DFT results

When the H interstitial paired with N substituting for O in bixbyite indium oxide (total magnetic moment 1 μB for q = +3 and 0 μB for q = +2, metastable configuration at q = +2) is calculated with HISS (remark: it has rearranged away from the named sites; one charge is never the lowest (negative U); the pair isn't bound at some charges), the configuration coordinate displacement ΔQ for the +3/+2 transition is 4.15 amu^½ Å and the peak atomic displacement for the +3/+2 charge-state pair is 0.39 Å.
We ran DD-r2SCAN on a vacant O site paired with Mg substituting for Hf in HZO (HfZrO4) [Pc] (O site, CN = 2 Hf + 2 Zr, ⟨d⟩ = 2.19 Å, M = 1 μB (q = -1) and 0 μB (q = -2), metastable geometry for q = -1) and found that its configuration coordinate displacement ΔQ for the -1/-2 transition is 2.39 amu^½ Å and its peak atomic displacement for the -1/-2 charge-state pair is 0.11 Å.
When Cr substituting for Ti in anatase titanium dioxide [I41/amd] (total spin moment of 1 μB in the +3 charge state and 2 μB in the +2 charge state) is calculated with HSE06 hybrid DFT (remark: the same atoms are lower as another defect; the spin is unsure), the configuration coordinate displacement ΔQ for the +3/+2 transition is 3.13 amu^½ Å and the peak atomic displacement for the +3/+2 charge-state pair is 0.23 Å.
When Re substituting for Mg in periclase (magnesium oxide) (total spin moment of 1 μB in the +4 charge state and 2 μB in the +3 charge state) is calculated with HSE06 hybrid DFT (remark: an unsure charge correction), the configuration coordinate displacement ΔQ for the +4/+3 transition is 1.04 amu^½ Å and the peak atomic displacement for the +4/+3 charge-state pair is 0.08 Å.